Computed values

Crystal & Space group & Method & Remark & Heat of formation [eV per atom] \\
\hline
Hf3TiS8 & R-3m & PET-OMat-S+D3(BJ) (machine-learned potential) & - & -1.61 \\
Ga$_3$SiV$_2$ & Fdd2 & MACE-MPA-0 (machine-learned potential) & - & -0.12 \\
Ge$_5$Se$_{12}$Sn & C2 & GGA-PBEsol & - & -0.24 \\
Cl$_4$HgIn$_2$Pb & C2/m & r²SCAN & - & -0.98 \\
FeNi$_2$ & Cmcm & r²SCAN & - & -0.10 \\
Ag$_2$GaInY$_4$ & R$\bar{3}$m & r²SCAN+D3(BJ)-ATM & - & -0.53 \\
NiPdTe & Pnma & TM & doubtful: it includes the strain energy of another functional's geometry & -0.30 \\
In$_2$IrMg$_4$Pt & P$\bar{6}$m2 & r²SCAN & - & -0.49 \\